Computed values

Within rVV10, Hf2PtS4Se2 (P3m1) is found to have a K0 of 41 GPa.

Within r2SCAN, NbAuAl (P-6m2) is found to have a mean atomic volume of 16.9 Å³/atom.

SnZrScC (P-6m2) was studied in r2SCAN, where its E_f equals -0.88 eV/atom.

Li4IrO4 (C2/m) was studied in r2SCAN (remark: not the ground state), where its maximum local spin moment equals 1.389 Bohr magnetons.

In2Cu2Pd2TiZr (P-4m2) was studied in MACE-MPA-0 (machine-learned potential), where its E_f equals -0.42 eV/atom.

Pt5PdCo2 (I4/mmm) (-1.2% strain applied along the [001] axis) was studied in EAM (force field) (remark: without LO-TO splitting), where its top zone-centre optical mode equals 228 cm-1.

Within PET-OMat-S (machine-learned potential), Al3ZnBa (I4mm) is found to have an elastic stiffness c44 of 44.52 GPa, a VRH Poisson's ratio of 0.205, an isotropic aggregate VP of 4.788 km s⁻¹, a polycrystalline transverse sound velocity of 2.917 km s⁻¹ and a Debye temperature ΘD from the average sound velocity of 337.0 K.

Within PBEsol, Ga2TiMg5 (C222) is found to have a lowest optical phonon frequency at Γ (imaginary shown as negative) of 69.69 cm-1.